Simulation summary

Ir-In compound IrIn2 [Fddd], -0.75% uniaxial strain along [100] by DFT-PBEsol => density of states within about 0.4 eV of the Fermi energy 0.529 states/eV per atom, E(ε) − E(0) 0.516 meV/atom, tension-positive uniaxial stress -1.032 GPa